Compound  Symmetry  Theory  Remark  Energy of mixing from ScTi5 and ScHf5 in the P-62m structure [meV/atom]
ScHfTi$_4$ intermetallic  P$\bar{6}$, no. 174  GGA-PBEsol  doubtful: the cell and its end members may not have kept one structure  20.32